Computed values

Q: What does r2SCAN ΔSCF on r2SCAN+rVV10 geometries give for a C atom (bonded to 3 F and C; one of 2 alike) of intact adsorbed hexafluoroacetylacetone (enol) on bare Cu2O(111) (coverage 0.81 per nm²) (remark: not checked against measurements; another termination may be more stable; the surface is metastable, as it has a lower form; includes a rearrangement of the slab; at best metastable, as a reacted form is lower)?
A: The initial-state part of the C 1s shift (relative to C bonded to 3 F and C in gaseous Hhfac, a mean over 2 such atoms) is -0.49 eV.

Task: estimate the r2SCAN ΔSCF on r2SCAN+rVV10 geometries result for a C atom (in CO2; bonded to 2 O, and to N of the surface) of reacted CO2 (turned into CH2NO2 (with NH2 from the slab, on Al)) on NH2/NH3-terminated AlN(0001) (3:1, one adsorbate on each top Al atom) (coverage 1.00 × 10¹⁴ cm⁻²) (remark: not checked against measurements; the slab has an unscreened polarization field; other products may be lower).
Answer: C 1s XPS shift due to initial-state effects, relative to C with 2 bonded O neighbors in CO2 vapor -1.46 eV

Q: What does r2SCAN ΔSCF on r2SCAN+rVV10 geometries give for a C atom (in C12H35HfN4; bonded to 2 H, N and C; one of 4 alike) of reacted Hf(NEtMe)4 (turned into C12H35HfN4 (with H3 from the slab, on O)) on TiN(111) with a complete O monolayer at the would-be N positions and 1/3 ML of H bound to O (coverage 0.62 × 10¹⁴ cm⁻²) (remark: not checked against measurements; an idealized termination; other products may be lower)?
A: The initial-state part of the C 1s shift (relative to C bonded to 2 H, N and C in gaseous Hf(NEtMe)4, after adding the adsorbate-free surface's work function) is 1.49 eV.

Task: estimate the r2SCAN ΔSCF on r2SCAN+rVV10 geometries result for a C atom (in CF2; bonded to 2 F, and to N of the surface) of reacted CF4 (split into CF2 (on N) and 2 × F (on Si)) on β-Si3N4 (0001) surface without adsorbates (coverage 0.67 × 10¹⁴ cm⁻²) (remark: not checked against measurements; the surface is metastable, as it has a lower form; other products may be lower).
Answer: C 1s XPS shift due to initial-state effects, relative to C with 4 bonded F neighbors in CF4 vapor -2.88 eV

Task: estimate the r2SCAN ΔSCF on r2SCAN+rVV10 geometries result for a C atom (bonded to H, N and C; one of 2 alike) of intact adsorbed pyridine on (0001) face of hexagonal-phase La2O3 after hydroxylation, with OH at an areal density of 10.0 nm⁻² (coverage 0.83 × 10¹⁴ cm⁻²) (remark: not checked against measurements; one of several forms of this termination; the surface is metastable, as it has a lower form).
Answer: initial-state part of the C 1s shift (relative to C bonded to H, N and C in gaseous pyridine) 0.13 eV

Q: What does r2SCAN ΔSCF on r2SCAN+rVV10 geometries give for a C atom (in C3H11AlN; bonded to 3 H and N; one of 3 alike) of reacted AlH3(NMe3) (split into C3H11AlN (on Mo) and H (on Mo)) on clean Mo(110) surface (coverage 0.89 × 10¹⁴ cm⁻²) (remark: not checked against measurements; other products may be lower)?
A: The initial-state part of the C 1s shift (relative to C bonded to 3 H and N in gaseous AlH3(NMe3), after adding the adsorbate-free surface's work function) is 1.67 eV.

Task: estimate the r2SCAN ΔSCF on r2SCAN+rVV10 geometries result for a C atom (in C2H5Zn; bonded to 2 H, C and Zn) of reacted ZnEt2 (split into C2H5Zn (on Ta) and C2H5 (on Ta)) on clean Ta(110) surface (coverage 0.81 × 10¹⁴ cm⁻²) (remark: not checked against measurements; other products may be lower).
Answer: initial-state part of the C 1s shift (relative to C bonded to 2 H, C and Zn in gaseous ZnEt2, after adding the adsorbate-free surface's work function) 0.62 eV

Task: estimate the r2SCAN ΔSCF on r2SCAN+rVV10 geometries result for a C atom (in CHO2; bonded to H and 2 O) of reacted HCOOH (split into CHO2 (on Ti) and H (on O)) on TiO2(110) (rutile, clean surface) (coverage 0.87 × 10¹⁴ cm⁻²) (remark: not checked against measurements; other products may be lower).
Answer: initial-state effect on the carbon 1s binding-energy shift with respect to C bound to H and 2 O in gas-phase HCOOH 1.27 eV